Computed values

| Formula | Space group | Theory | Theoretical min. direct gap [eV] | Hole effective mass m_h* harmonically averaged over directions [m_e] |
|---|---|---|---|---|
| MgAl2SiO6 | R-3 | HSE | 7.856 | 1.867 |